AlCl3(a) → AlCl2(a) + Cl(a) on Al-terminated RuAl(100) predosed to a coverage of 13.0 F atoms/nm² (1.07 nm² of surface per periodic cell) was studied in harmonic transition-state theory on rev-vdW-DF2 (remark: this method missed its lab check on clean surfaces' barriers; the barrier may be too high, as the path starts above the reactants' lowest state; the saddle has no imaginary mode on a rigid slab; the surface itself rearranges; the layer rearranges into a higher form than its reference, and a lower one may exist; any barrier to entering the layer is left out; may be too fast, as any rise to the separated fragments isn't counted), where its log10 of the reactive sticking coefficient at 300 °C, neglecting site blocking by the layer equals 0.0. Within harmonic transition-state theory on RPBE//rev-vdW-DF2, the reaction HCOOH* → COOH* + H* on Mo(110) precovered with 2.3 (EtCp) per nm² (1.75 nm² cell) (remark: the barrier may be far too high, as the path may not begin at the reactant's lowest pose; any barrier to entering the layer is left out) is found to have a log10 of the reactive sticking coefficient at 300 °C, neglecting site blocking by the layer of -6.0. the reaction Rh(CH2CHCH2)(CO)2* → Rh(CH2CCH2)(CO)2* + H* on Si-terminated MnP-type RhSi(011) (axes b < a < c) precovered with 3.8 N(CH3)2 per nm² (1.58 nm² of surface per periodic cell) was studied in harmonic transition-state theory on RPBE//rev-vdW-DF2 (remark: the barrier may be too low, as DFT didn't follow the whole path; may be too fast, as any rise to the separated fragments isn't counted), where its log10 of the reactive sticking coefficient at 300 °C, neglecting site blocking by the layer equals -28.8. the reaction H2* → 2 H* on Ru(0001) precovered with 5.9 C2H5 per nm² (1.02 nm² cell) was studied in harmonic transition-state theory on rev-vdW-DF2 (remark: this method missed its lab check on clean surfaces' barriers; any barrier to entering the layer is left out; no saddle, as the path falls straight to the products), where its log10 of the reactive sticking coefficient at 300 °C, neglecting site blocking by the layer equals -0.3.